Computed values

DFT-PBEsol predicts that hcp Zn in P63/mmc (+2.4% biaxial strain in the (0001) plane) has a phonon contribution to the basal-plane electrical resistivity at 300 K of 7.887 μΩ-cm, a ρc (phonon-limited, 300 K) of 4.959 μΩ-cm, a dimensionless electron–phonon coupling λel-ph of 0.468 and an electron MFP at 300 K of 13.83 nm. Experimentally, unstrained Zn (P63/mmc) has a resistivity of 5.83 μΩ cm (single crystal, along c, 273 K). Experimentally, unstrained Zn (hcp, P63/mmc) has an electron–phonon coupling constant of 0.38. Experimentally, unstrained Zn (hexagonal, P63/mmc) has a resistivity of 5.9 μΩ cm (single crystal, in the basal plane, 298 K).